DFT results

Q: What does the study of a defect (r²SCAN+rVV10, against HSE06's band edges, with one trapped carrier's self-interaction removed) give for the As(Se) defect in CdBe3Se4 (cadmium beryllium selenide) (P21, monoclinic)?
A: The defect formation energy at mid-gap under the most favorable growth conditions is 0.27 eV.

Q: What does r²SCAN+rVV10 give for Na3Cd14RhTe16 (sodium cadmium rhodium telluride) (C2, monoclinic)?
A: The total magnetic moment per atom is 0.00 Bohr magnetons per atom.

Task: estimate the DFT (r2SCAN) result for K2Au3Te3 (Fdd2).
Answer: G-modulus 10 GPa and Young's modulus of elasticity 29 GPa

Task: estimate the DFT (r2SCAN) result for Pb2YSbO6 (P21/c, monoclinic).
Answer: total magnetic moment per atom 0.00 Bohr magnetons per atom